Relaxed structures from a DFT study of N substituting for O at the (-111) twin boundary in monoclinic HfO2

They can include metastable forms and reference structures, such as a clean host or a free molecule. Learned potentials proposed many of the starting structures, and made any amorphous part.

A periodic cell (120 Hf, 1 N and 239 O atoms, charge -1), relaxed in r2SCAN:
360
Lattice="10.2331 -6.5272 0 9.9524 6.5272 0 3.0351 1.2752 31.4417" pbc="T T T"
O 1.623 0.73 0.045
O 8.352 0.731 0.045
O 15.081 0.73 0.046
O 9.996 -2.707 0.27
O 6.492 3.82 0.27
O 13.219 3.82 0.27
Hf 9.921 -4.917 0.527
O 6.242 -0.551 0.471
O 12.97 -0.551 0.472
Hf 6.417 1.61 0.525
Hf 13.145 1.61 0.527
O 9.465 5.976 0.471
Hf 8.251 -1.357 0.737
Hf 14.979 -1.357 0.738
Hf 11.474 5.17 0.737
Hf 5.038 -2.046 1.144
Hf 11.766 -2.045 1.145
Hf 8.261 4.482 1.146
O 6.959 -2.916 1.237
O 13.687 -2.916 1.237
O 10.182 3.612 1.237
Hf 3.239 1.568 1.251
Hf 9.967 1.569 1.252
Hf 16.696 1.569 1.252
O 3.449 -0.593 1.586
O 10.178 -0.592 1.586
O 16.906 -0.592 1.587
O 11.486 -4.066 1.835
O 7.981 2.462 1.836
O 14.71 2.461 1.836
O 8.704 -4.879 2.153
O 5.2 1.648 2.151
O 11.928 1.65 2.153
O 7.97 -0.906 2.795
O 14.698 -0.907 2.797
O 11.193 5.62 2.796
O 5.192 -1.743 3.181
O 11.92 -1.742 3.182
O 8.415 4.786 3.182
O 2.999 1.36 3.421
O 9.727 1.36 3.422
O 16.456 1.359 3.423
Hf 3.175 -0.828 3.712
Hf 9.906 -0.828 3.712
Hf 16.633 -0.828 3.714
O 9.747 -2.868 3.827
O 6.243 3.659 3.828
O 12.972 3.659 3.83
Hf 11.697 -3.786 3.984
Hf 8.194 2.742 3.985
Hf 14.922 2.742 3.986
Hf 8.454 -4.428 4.157
Hf 4.95 2.1 4.154
Hf 11.678 2.099 4.157
O 10.401 -5.314 4.324
O 6.898 1.213 4.326
O 13.626 1.214 4.325
Hf 6.712 -0.82 4.408
Hf 13.438 -0.818 4.411
Hf 9.933 5.708 4.411
O 6.94 -3.011 4.719
O 13.668 -3.01 4.717
O 10.164 3.517 4.718
O 4.719 0.073 4.911
O 11.447 0.074 4.912
O 18.175 0.073 4.917
O 8.632 -0.72 5.299
O 15.36 -0.716 5.303
O 11.854 5.811 5.3
O 11.484 -3.327 5.968
O 7.982 3.203 5.97
O 14.71 3.198 5.972
O 8.683 -4.153 6.339
O 5.18 2.374 6.336
O 11.908 2.376 6.34
O 6.46 -1.044 6.554
O 13.187 -1.041 6.556
O 9.682 5.484 6.557
Hf 6.693 -3.237 6.873
Hf 13.423 -3.238 6.866
Hf 9.919 3.289 6.871
O 2.999 1.255 6.972
O 9.727 1.253 6.968
O 16.458 1.254 6.981
Hf 4.95 0.363 7.115
Hf 11.676 0.366 7.126
Hf 18.403 0.365 7.128
Hf 1.701 -0.298 7.31
Hf 8.431 -0.3 7.309
Hf 15.158 -0.298 7.313
O 3.649 -1.19 7.426
O 10.38 -1.191 7.431
O 17.108 -1.191 7.436
Hf 10.188 -3.225 7.557
Hf 6.685 3.301 7.556
Hf 13.413 3.304 7.559
O 10.423 -5.418 7.864
O 6.926 1.11 7.86
O 13.653 1.112 7.864
O 8.204 -2.316 8.071
O 14.932 -2.315 8.065
O 11.428 4.215 8.073
O 12.126 -3.132 8.439
O 8.624 3.39 8.446
O 15.351 3.401 8.449
O 4.747 0.782 9.102
O 11.465 0.796 9.109
O 18.199 0.787 9.124
O 1.934 -0.013 9.489
O 8.668 -0.022 9.486
O 15.397 -0.014 9.496
O 9.951 -3.447 9.699
O 6.439 3.078 9.693
O 13.169 3.078 9.696
Hf 6.682 0.883 10.02
Hf 13.406 0.894 10.02
Hf 20.118 0.876 10.019
O 6.49 -1.151 10.111
O 13.213 -1.145 10.08
O 9.707 5.374 10.095
Hf 8.433 -2.035 10.275
Hf 15.16 -2.036 10.263
Hf 11.654 4.494 10.271
Hf 11.917 -2.672 10.438
Hf 8.409 3.827 10.454
Hf 15.141 3.83 10.46
O 13.861 -3.596 10.568
O 10.369 2.937 10.588
O 17.1 2.931 10.581
Hf 3.474 0.89 10.697
Hf 10.178 0.9 10.717
Hf 16.909 0.903 10.734
O 10.389 -1.286 11.002
O 17.122 -1.288 10.991
O 13.615 5.23 10.995
O 11.697 -4.727 11.235
O 8.19 1.802 11.224
O 14.921 1.809 11.239
O 5.392 0.98 11.592
O 12.117 0.971 11.59
O 18.872 0.975 11.632
O 14.922 -1.602 12.244
O 8.208 -1.595 12.264
O 11.414 4.986 12.255
O 12.143 -2.396 12.57
O 8.626 4.117 12.587
O 15.362 4.132 12.597
O 3.216 0.654 12.828
O 9.928 0.659 12.853
O 16.67 0.665 12.852
Hf 16.885 -1.5 13.146
O 13.156 2.993 13.142
O 9.954 -3.54 13.189
Hf 10.152 -1.497 13.177
O 6.414 2.987 13.155
Hf 13.371 5.022 13.17
Hf 11.869 -4.418 13.276
Hf 8.356 2.129 13.4
Hf 15.091 2.136 13.41
Hf 5.146 1.427 13.647
Hf 11.885 1.42 13.623
Hf 18.613 1.432 13.682
O 7.086 0.565 13.814
O 13.845 0.572 13.812
Hf 6.964 -1.537 13.872
Hf 13.702 -1.532 13.871
Hf 10.194 4.971 13.877
O 20.622 0.624 13.968
O 13.641 -3.757 14.144
O 10.26 2.822 14.062
O 16.987 2.813 14.088
O 5.009 -0.706 14.421
O 11.763 -0.679 14.381
O 18.51 -0.703 14.39
O 15.609 -1.259 14.689
O 12.089 5.217 14.748
O 8.862 -1.265 14.753
O 8.124 2.729 15.432
O 5.317 2.216 15.53
O 12.064 2.2 15.52
O 14.832 2.809 15.469
O 18.814 2.265 15.557
O 11.59 -3.224 15.779
O 6.849 -1.898 16.071
O 13.695 -1.894 16.064
O 16.99 0.457 16.103
O 10.065 4.596 16.078
O 3.49 0.415 16.205
O 10.256 0.371 16.225
Hf 10.147 2.431 16.311
Hf 16.857 2.479 16.33
Hf 13.615 -4.028 16.362
Hf 11.75 -1.092 16.539
Hf 5.031 -0.921 16.58
Hf 18.477 -0.936 16.575
Hf 8.433 -0.489 16.747
Hf 15.242 -0.549 16.707
Hf 11.651 6.003 16.731
Hf 10.174 -4.059 17.043
O 13.181 0.34 16.975
O 6.458 0.392 17.024
O 19.94 0.404 17.009
Hf 13.411 2.361 16.984
Hf 6.679 2.497 16.978
N 16.71 -1.922 17.244
O 13.171 4.582 17.248
O 9.868 -1.903 17.331
O 12.083 -4.977 17.566
O 8.596 1.579 17.595
O 15.343 1.556 17.596
O 11.369 2.555 17.935
O 4.615 2.551 17.951
O 18.078 2.575 17.964
O 12.084 -1.693 18.505
O 15.32 4.848 18.498
O 8.642 4.911 18.522
O 8.152 -0.809 18.881
O 14.891 -0.82 18.888
O 11.413 5.683 18.85
O 10.358 -3.891 19.197
O 6.848 2.619 19.188
O 13.582 2.62 19.163
Hf 16.863 -1.724 19.389
Hf 13.364 4.787 19.427
Hf 10.13 -1.706 19.467
O 3.619 0.322 19.488
O 10.341 0.333 19.51
O 17.079 0.337 19.509
Hf 11.884 -5.318 19.687
Hf 8.36 1.227 19.691
Hf 15.103 1.207 19.687
Hf 4.884 1.894 19.876
Hf 11.607 1.894 19.869
Hf 18.332 1.895 19.888
O 13.149 -3.775 20.1
Hf 6.637 -1.732 20.112
Hf 13.377 -1.732 20.103
O 9.659 2.756 20.103
O 16.377 2.76 20.119
Hf 9.864 4.794 20.113
O 6.395 0.448 20.433
O 13.128 0.452 20.424
O 19.872 0.455 20.427
O 8.616 -2.603 20.67
O 15.341 -2.622 20.657
O 11.853 3.909 20.662
O 11.429 -1.78 21.027
O 7.935 4.72 21.014
O 14.642 4.736 21.014
O 8.581 0.727 21.689
O 15.311 0.73 21.691
O 11.814 7.253 21.684
O 4.651 1.582 22.062
O 11.383 1.584 22.062
O 18.113 1.587 22.065
O 6.866 -1.518 22.278
O 13.603 -1.516 22.273
O 10.107 5.016 22.288
Hf 6.633 0.671 22.573
Hf 13.363 0.67 22.568
Hf 20.095 0.67 22.571
O 10.335 -3.813 22.666
O 6.828 2.709 22.667
O 13.56 2.711 22.668
Hf 8.378 -2.922 22.842
Hf 15.108 -2.923 22.828
Hf 11.603 3.602 22.836
Hf 11.631 -2.269 23.004
Hf 8.124 4.261 22.987
Hf 14.851 4.257 23.001
O 9.675 -1.379 23.196
O 16.405 -1.38 23.188
O 12.901 5.147 23.194
Hf 3.143 0.663 23.268
Hf 9.869 0.665 23.267
Hf 16.595 0.663 23.267
O 13.137 -3.675 23.577
O 9.631 2.851 23.575
O 16.36 2.852 23.58
O 5.125 -0.254 23.794
O 11.855 -0.255 23.793
O 18.582 -0.253 23.79
O 7.921 0.605 24.168
O 14.649 0.603 24.167
O 21.38 0.609 24.166
O 15.307 -3.398 24.831
O 11.802 3.128 24.833
O 18.531 3.128 24.836
O 11.39 -2.579 25.194
O 7.886 3.948 25.194
O 14.613 3.948 25.193
O 3.376 0.884 25.427
O 10.104 0.884 25.425
O 16.833 0.883 25.426
Hf 13.369 -3.461 25.737
Hf 9.861 3.067 25.735
Hf 16.591 3.065 25.739
O 6.854 -1.424 25.764
O 13.582 -1.423 25.764
O 10.079 5.104 25.762
Hf 11.622 -0.557 25.956
Hf 18.35 -0.559 25.953
Hf 14.846 5.969 25.957
Hf 8.131 0.126 26.147
Hf 14.859 0.126 26.147
Hf 11.355 6.654 26.147
O 6.162 1.003 26.339
O 12.89 1.003 26.34
O 19.62 1.003 26.338
Hf 9.872 -3.477 26.398
Hf 6.367 3.052 26.394
Hf 13.094 3.051 26.396
O 9.646 -1.288 26.672
O 16.374 -1.288 26.671
O 12.869 5.239 26.672
O 11.845 -4.373 26.976
O 8.341 2.153 26.975
O 15.069 2.154 26.976
O 14.638 -3.524 27.353
O 11.132 3.003 27.352
O 17.862 3.003 27.354
O 11.864 -1.222 27.899
O 18.593 -1.221 27.898
O 15.089 5.304 27.899
O 7.915 -0.193 28.294
O 14.644 -0.192 28.294
O 11.139 6.335 28.294
O 10.11 -3.267 28.533
O 6.606 3.261 28.531
O 13.333 3.26 28.532
Hf 9.827 -1.082 28.831
Hf 16.556 -1.083 28.83
Hf 13.051 5.444 28.83
O 3.305 0.985 28.923
O 10.033 0.985 28.923
O 16.761 0.986 28.924
Hf 8.043 1.846 29.112
Hf 14.771 1.846 29.113
Hf 21.501 1.846 29.113
Hf 4.741 2.441 29.324
Hf 11.469 2.441 29.324
Hf 18.198 2.44 29.326
Hf 13.092 -1.125 29.492
Hf 9.587 5.402 29.492
Hf 16.316 5.402 29.493
O 6.211 0.948 29.647
O 12.94 0.948 29.647
O 19.669 0.948 29.647
O 13.016 -3.284 29.78
O 9.511 3.243 29.779
O 16.24 3.243 29.78
O 8.389 -1.936 30.088
O 15.118 -1.937 30.086
O 11.612 4.59 30.085
O 11.142 -0.924 30.32
O 17.871 -0.924 30.321
O 14.366 5.603 30.321
O 7.544 2.634 31.127
O 14.273 2.634 31.127
O 21.001 2.635 31.127

A periodic cell (120 Hf and 240 O atoms), relaxed in r2SCAN:
360
Lattice="10.2331 -6.5272 0 9.9524 6.5272 0 3.0351 1.2752 31.4417" pbc="T T T"
O 1.625 0.732 0.043
O 8.354 0.733 0.042
O 15.082 0.732 0.043
O 10 -2.705 0.266
O 6.496 3.822 0.266
O 13.223 3.821 0.267
Hf 9.922 -4.916 0.526
O 6.244 -0.55 0.471
O 12.973 -0.551 0.472
Hf 6.419 1.611 0.526
Hf 13.147 1.611 0.527
O 9.467 5.977 0.472
Hf 8.252 -1.357 0.736
Hf 14.98 -1.357 0.737
Hf 11.475 5.17 0.736
Hf 5.04 -2.044 1.146
Hf 11.768 -2.043 1.147
Hf 8.262 4.484 1.149
O 6.96 -2.915 1.234
O 13.688 -2.915 1.234
O 10.183 3.612 1.234
Hf 3.24 1.569 1.251
Hf 9.969 1.569 1.252
Hf 16.697 1.569 1.252
O 3.45 -0.592 1.586
O 10.179 -0.592 1.587
O 16.907 -0.592 1.588
O 11.488 -4.064 1.836
O 7.983 2.463 1.837
O 14.712 2.463 1.837
O 8.706 -4.876 2.152
O 5.202 1.651 2.151
O 11.93 1.652 2.153
O 7.973 -0.908 2.797
O 14.701 -0.908 2.799
O 11.196 5.618 2.797
O 5.195 -1.74 3.183
O 11.923 -1.74 3.184
O 8.418 4.787 3.185
O 3.002 1.36 3.422
O 9.73 1.36 3.423
O 16.459 1.36 3.424
Hf 3.179 -0.827 3.711
Hf 9.909 -0.827 3.713
Hf 16.635 -0.827 3.715
O 9.752 -2.867 3.832
O 6.248 3.66 3.833
O 12.976 3.66 3.834
Hf 11.7 -3.786 3.984
Hf 8.197 2.742 3.986
Hf 14.925 2.742 3.986
Hf 8.458 -4.427 4.156
Hf 4.954 2.101 4.153
Hf 11.682 2.1 4.157
O 10.404 -5.313 4.327
O 6.901 1.214 4.328
O 13.629 1.214 4.327
Hf 6.715 -0.819 4.408
Hf 13.442 -0.817 4.412
Hf 9.937 5.709 4.411
O 6.943 -3.011 4.722
O 13.673 -3.01 4.721
O 10.168 3.516 4.723
O 4.722 0.075 4.917
O 11.45 0.075 4.919
O 18.178 0.075 4.921
O 8.637 -0.717 5.304
O 15.364 -0.715 5.307
O 11.86 5.812 5.303
O 11.491 -3.329 5.974
O 7.987 3.2 5.976
O 14.716 3.197 5.977
O 8.687 -4.15 6.345
O 5.185 2.377 6.343
O 11.913 2.378 6.346
O 6.465 -1.043 6.558
O 13.192 -1.042 6.561
O 9.688 5.484 6.56
Hf 6.701 -3.237 6.872
Hf 13.431 -3.236 6.867
Hf 9.924 3.29 6.872
O 3.007 1.256 6.981
O 9.734 1.255 6.978
O 16.463 1.255 6.985
Hf 4.957 0.364 7.115
Hf 11.682 0.367 7.127
Hf 18.408 0.364 7.125
Hf 1.708 -0.297 7.307
Hf 8.437 -0.297 7.308
Hf 15.164 -0.297 7.313
O 3.656 -1.189 7.434
O 10.385 -1.19 7.44
O 17.113 -1.19 7.441
Hf 10.194 -3.224 7.556
Hf 6.692 3.301 7.559
Hf 13.42 3.304 7.559
O 10.429 -5.418 7.866
O 6.932 1.11 7.867
O 13.658 1.111 7.87
O 8.209 -2.311 8.079
O 14.938 -2.313 8.078
O 11.433 4.216 8.08
O 12.135 -3.132 8.446
O 8.63 3.391 8.455
O 15.359 3.397 8.454
O 4.76 0.784 9.112
O 11.474 0.793 9.12
O 18.204 0.786 9.128
O 1.942 -0.012 9.496
O 8.673 -0.011 9.5
O 15.403 -0.01 9.505
O 9.957 -3.446 9.703
O 6.448 3.078 9.704
O 13.176 3.077 9.702
Hf 6.693 0.885 10.023
Hf 13.414 0.895 10.022
Hf 20.128 0.878 10.012
O 6.496 -1.15 10.112
O 13.224 -1.144 10.093
O 9.713 5.376 10.101
Hf 8.44 -2.034 10.271
Hf 15.169 -2.035 10.267
Hf 11.662 4.493 10.266
Hf 11.927 -2.67 10.435
Hf 8.416 3.834 10.454
Hf 15.151 3.832 10.455
O 13.873 -3.595 10.587
O 10.373 2.939 10.599
O 17.107 2.933 10.593
Hf 3.485 0.89 10.695
Hf 10.189 0.903 10.722
Hf 16.919 0.901 10.732
O 10.396 -1.287 11.007
O 17.125 -1.288 11.003
O 13.621 5.23 10.998
O 11.704 -4.724 11.233
O 8.194 1.811 11.254
O 14.927 1.811 11.253
O 5.41 0.968 11.61
O 12.128 0.968 11.605
O 18.881 0.972 11.632
O 8.21 -1.581 12.268
O 14.931 -1.593 12.264
O 11.422 4.981 12.259
O 12.152 -2.394 12.579
O 8.63 4.135 12.601
O 15.369 4.135 12.602
O 3.223 0.657 12.83
O 9.935 0.663 12.862
O 16.677 0.665 12.862
O 9.961 -3.537 13.189
Hf 10.163 -1.494 13.172
Hf 16.89 -1.493 13.161
O 6.417 2.99 13.163
O 13.158 2.993 13.153
Hf 13.383 5.023 13.161
Hf 11.878 -4.419 13.263
Hf 8.355 2.144 13.393
Hf 15.093 2.142 13.399
Hf 5.15 1.427 13.649
Hf 11.886 1.42 13.63
Hf 18.623 1.436 13.665
Hf 6.977 -1.536 13.872
Hf 13.711 -1.532 13.876
O 7.112 0.587 13.883
O 13.859 0.58 13.851
Hf 10.207 4.98 13.874
O 20.631 0.628 13.971
O 10.239 2.816 14.087
O 16.981 2.808 14.101
O 13.64 -3.759 14.158
O 5.024 -0.696 14.413
O 11.772 -0.677 14.383
O 18.516 -0.681 14.404
O 15.624 -1.266 14.733
O 12.106 5.227 14.746
O 8.875 -1.286 14.755
O 5.315 2.237 15.534
O 12.055 2.211 15.527
O 8.098 2.895 15.493
O 14.829 2.871 15.491
O 18.801 2.241 15.559
O 11.581 -3.209 15.795
O 6.865 -1.904 16.079
O 13.691 -1.897 16.081
O 10.102 4.608 16.081
O 3.512 0.414 16.219
O 10.25 0.373 16.219
O 16.988 0.413 16.203
Hf 10.136 2.437 16.32
Hf 16.857 2.469 16.33
Hf 13.608 -4.031 16.363
Hf 11.732 -1.104 16.528
Hf 5.022 -0.961 16.563
Hf 18.5 -0.965 16.563
Hf 8.432 -0.508 16.741
Hf 15.168 -0.507 16.73
Hf 11.659 6.004 16.722
O 13.192 0.344 16.939
Hf 10.159 -4.065 17.04
O 6.442 0.389 17.002
O 19.907 0.381 17.004
Hf 6.672 2.442 16.977
Hf 13.398 2.388 16.981
O 13.157 4.583 17.25
O 9.862 -1.912 17.332
O 16.671 -1.933 17.257
O 12.061 -4.992 17.547
O 8.577 1.553 17.574
O 15.314 1.553 17.584
O 4.623 2.588 17.946
O 11.358 2.556 17.937
O 18.068 2.581 17.962
O 12.077 -1.674 18.5
O 8.585 4.846 18.494
O 15.311 4.844 18.491
O 11.394 5.68 18.844
O 8.143 -0.812 18.877
O 14.899 -0.839 18.851
O 10.351 -3.895 19.19
O 6.841 2.632 19.163
O 13.573 2.623 19.163
Hf 16.863 -1.73 19.44
Hf 13.359 4.79 19.432
Hf 10.122 -1.706 19.468
O 3.609 0.327 19.47
O 10.329 0.335 19.506
O 17.069 0.327 19.488
Hf 11.872 -5.323 19.685
Hf 8.356 1.22 19.692
Hf 15.096 1.212 19.69
Hf 4.872 1.893 19.876
Hf 11.602 1.892 19.875
Hf 18.327 1.893 19.887
O 13.142 -3.775 20.084
Hf 6.63 -1.733 20.109
Hf 13.363 -1.735 20.102
O 9.643 2.758 20.094
O 16.366 2.755 20.11
Hf 9.862 4.79 20.104
O 13.128 0.447 20.409
O 19.856 0.443 20.408
O 6.389 0.456 20.419
O 8.606 -2.61 20.66
O 15.338 -2.615 20.653
O 11.838 3.911 20.651
O 11.425 -1.787 21.019
O 18.147 -1.792 21.009
O 14.636 4.741 21.008
O 8.575 0.723 21.68
O 15.309 0.714 21.678
O 11.805 7.246 21.67
O 4.642 1.586 22.049
O 11.377 1.581 22.051
O 18.106 1.582 22.052
O 6.859 -1.52 22.267
O 13.595 -1.522 22.265
O 10.09 5.005 22.263
Hf 6.628 0.67 22.572
Hf 13.36 0.665 22.568
Hf 20.089 0.666 22.567
O 13.554 2.708 22.649
O 10.328 -3.818 22.653
O 6.823 2.711 22.652
Hf 8.372 -2.926 22.841
Hf 15.101 -2.926 22.838
Hf 11.598 3.598 22.836
Hf 11.626 -2.274 23.008
Hf 8.12 4.254 23.003
Hf 14.847 4.254 23.002
O 9.669 -1.382 23.184
O 16.4 -1.383 23.185
O 12.893 5.144 23.182
Hf 3.136 0.66 23.266
Hf 9.864 0.661 23.266
Hf 16.593 0.66 23.268
O 13.131 -3.68 23.571
O 9.628 2.848 23.569
O 16.356 2.848 23.57
O 5.117 -0.253 23.782
O 11.849 -0.256 23.783
O 18.579 -0.255 23.781
O 7.916 0.603 24.159
O 14.645 0.602 24.157
O 21.374 0.6 24.154
O 15.305 -3.404 24.826
O 11.801 3.123 24.824
O 18.529 3.124 24.827
O 11.385 -2.58 25.185
O 7.882 3.947 25.182
O 14.609 3.947 25.181
O 3.37 0.88 25.417
O 10.1 0.88 25.417
O 16.828 0.88 25.417
Hf 13.366 -3.464 25.739
Hf 9.861 3.063 25.737
Hf 16.589 3.063 25.738
O 6.85 -1.426 25.752
O 13.579 -1.426 25.753
O 10.075 5.101 25.752
Hf 11.62 -0.56 25.957
Hf 18.349 -0.561 25.956
Hf 14.844 5.967 25.957
Hf 8.128 0.123 26.148
Hf 14.857 0.123 26.148
Hf 11.352 6.65 26.147
O 6.159 1.001 26.331
O 12.888 1.001 26.331
O 19.617 1.001 26.328
Hf 9.87 -3.478 26.397
Hf 6.366 3.049 26.396
Hf 13.094 3.049 26.395
O 9.644 -1.29 26.667
O 16.373 -1.291 26.666
O 12.868 5.236 26.666
O 11.842 -4.374 26.969
O 8.338 2.154 26.968
O 15.066 2.154 26.968
O 14.637 -3.527 27.346
O 11.133 2.999 27.345
O 17.861 3 27.347
O 11.865 -1.224 27.893
O 18.593 -1.223 27.893
O 15.088 5.303 27.893
O 7.913 -0.192 28.287
O 14.642 -0.192 28.286
O 11.137 6.335 28.285
O 10.109 -3.268 28.528
O 6.605 3.259 28.527
O 13.333 3.258 28.526
Hf 9.827 -1.082 28.829
Hf 16.556 -1.083 28.829
Hf 13.051 5.444 28.828
O 3.303 0.985 28.919
O 10.032 0.986 28.918
O 16.76 0.986 28.919
Hf 8.042 1.847 29.114
Hf 14.771 1.847 29.114
Hf 21.499 1.847 29.114
Hf 4.741 2.439 29.325
Hf 11.469 2.44 29.325
Hf 18.197 2.439 29.326
Hf 13.093 -1.126 29.492
Hf 9.588 5.401 29.491
Hf 16.316 5.401 29.492
O 6.212 0.947 29.644
O 12.941 0.947 29.644
O 19.669 0.947 29.644
O 13.016 -3.285 29.777
O 9.511 3.243 29.776
O 16.24 3.243 29.777
O 8.388 -1.937 30.079
O 15.117 -1.938 30.077
O 11.612 4.588 30.076
O 11.143 -0.924 30.317
O 17.871 -0.924 30.318
O 14.366 5.603 30.317
O 7.546 2.633 31.125
O 14.274 2.633 31.126
O 21.002 2.633 31.126
